Computed values

## Cd + Xe system (two neutral atoms in free space), lowest electronic state found, classical scattering, repulsive part of the potential, Xe projectile on a stationary Cd target, lab-frame energy
scalar-relativistic r²SCAN results
remark: not checked against measurements
nuclear stopping cross section (at 217 eV): 613 eV Å²
nuclear stopping cross section (at 650 eV): 1180 eV Å²
nuclear stopping cross section (at 2168 eV): 2240 eV Å²
nuclear stopping cross section (at 6504 eV): 3610 eV Å²

## Zr + In system (two neutral atoms in free space), lowest electronic state found, classical scattering, repulsive part of the potential, In projectile on a stationary Zr target, lab-frame energy
scalar-relativistic r²SCAN results
remark: not checked against measurements
nuclear stopping cross section (at 226 eV): 585 eV Å²
nuclear stopping cross section (at 678 eV): 1090 eV Å²
nuclear stopping cross section (at 2259 eV): 2040 eV Å²
nuclear stopping cross section (at 6776 eV): 3280 eV Å²

## Rh + Cd system (two neutral atoms in free space), lowest electronic state found, classical scattering, repulsive part of the potential, Rh projectile on a stationary Cd target, lab-frame energy
scalar-relativistic r²SCAN results
remark: not checked against measurements
nuclear stopping cross section (at 192 eV): 492 eV Å²
nuclear stopping cross section (at 575 eV): 944 eV Å²
nuclear stopping cross section (at 1915 eV): 1780 eV Å²
nuclear stopping cross section (at 5746 eV): 2950 eV Å²

## an isolated pair of neutral Rb and Xe atoms, lowest electronic state found, classical scattering by the repulsive part of the potential, Xe striking Rb at rest, by laboratory energy
scalar-relativistic r²SCAN results
remark: not checked against measurements
nuclear stopping cross section (at 254 eV): 751 eV Å²
nuclear stopping cross section (at 761 eV): 1310 eV Å²
nuclear stopping cross section (at 2536 eV): 2290 eV Å²
nuclear stopping cross section (at 7609 eV): 3600 eV Å²

## an isolated pair of neutral As and Ir atoms, lowest electronic state found, classical scattering by the repulsive part of the potential, Ir striking As at rest, by laboratory energy
scalar-relativistic r²SCAN results
remark: not checked against measurements
nuclear stopping cross section (at 357 eV): 670 eV Å²
nuclear stopping cross section (at 1070 eV): 1330 eV Å²
nuclear stopping cross section (at 3566 eV): 2510 eV Å²
nuclear stopping cross section (at 10697 eV): 4210 eV Å²

## N + Hf system (two neutral atoms in free space), lowest electronic state found, classical scattering, repulsive part of the potential, N projectile on a stationary Hf target, lab-frame energy
scalar-relativistic r²SCAN results
remark: not checked against measurements
nuclear stopping cross section (at 108 eV): 38.1 eV Å²
nuclear stopping cross section (at 324 eV): 71.3 eV Å²
nuclear stopping cross section (at 1078 eV): 122 eV Å²
nuclear stopping cross section (at 3235 eV): 176 eV Å²

## C + Cl system (two neutral atoms in free space), lowest electronic state found, classical scattering, repulsive part of the potential, C projectile on a stationary Cl target, lab-frame energy
scalar-relativistic r²SCAN results
remark: not checked against measurements
nuclear stopping cross section (at 134 eV): 102 eV Å²
nuclear stopping cross section (at 402 eV): 161 eV Å²
nuclear stopping cross section (at 1339 eV): 214 eV Å²
nuclear stopping cross section (at 4016 eV): 244 eV Å²

## Ru + Re system (two neutral atoms in free space), lowest electronic state found, classical scattering, repulsive part of the potential, Re projectile on a stationary Ru target, lab-frame energy
scalar-relativistic r²SCAN results
remark: not checked against measurements
nuclear stopping cross section (at 284 eV): 612 eV Å²
nuclear stopping cross section (at 853 eV): 1260 eV Å²
nuclear stopping cross section (at 2842 eV): 2530 eV Å²
nuclear stopping cross section (at 8527 eV): 4300 eV Å²

## I + Ba system (two neutral atoms in free space), lowest electronic state found, classical scattering, repulsive part of the potential, I projectile on a stationary Ba target, lab-frame energy
scalar-relativistic r²SCAN results
remark: not checked against measurements
nuclear stopping cross section (at 192 eV): 651 eV Å²
nuclear stopping cross section (at 577 eV): 1180 eV Å²
nuclear stopping cross section (at 1924 eV): 2110 eV Å²
nuclear stopping cross section (at 5772 eV): 3320 eV Å²

## Si + Te system (two neutral atoms in free space), lowest electronic state found, classical scattering, repulsive part of the potential, Te projectile on a stationary Si target, lab-frame energy
scalar-relativistic r²SCAN results
remark: not checked against measurements
nuclear stopping cross section (at 554 eV): 683 eV Å²
nuclear stopping cross section (at 1663 eV): 1210 eV Å²
nuclear stopping cross section (at 5543 eV): 2070 eV Å²
nuclear stopping cross section (at 16630 eV): 2940 eV Å²

## an isolated pair of neutral Te and La atoms, lowest electronic state found, classical scattering by the repulsive part of the potential, Te striking La at rest, by laboratory energy
scalar-relativistic r²SCAN results
remark: not checked against measurements
nuclear stopping cross section (at 192 eV): 614 eV Å²
nuclear stopping cross section (at 576 eV): 1130 eV Å²
nuclear stopping cross section (at 1919 eV): 2060 eV Å²
nuclear stopping cross section (at 5756 eV): 3280 eV Å²

## an isolated pair of neutral Ni and Hf atoms, lowest electronic state found, classical scattering by the repulsive part of the potential, Ni striking Hf at rest, by laboratory energy
scalar-relativistic r²SCAN results
remark: not checked against measurements
nuclear stopping cross section (at 133 eV): 194 eV Å²
nuclear stopping cross section (at 399 eV): 386 eV Å²
nuclear stopping cross section (at 1329 eV): 762 eV Å²
nuclear stopping cross section (at 3986 eV): 1290 eV Å²